DFT-LDA run on CsKBa2Sb2 in P-3m1, 1 + 1 superlattice (remark: doubtful: it includes the strain energy of another functional's geometry) finished: E_form = -0.83 eV per atom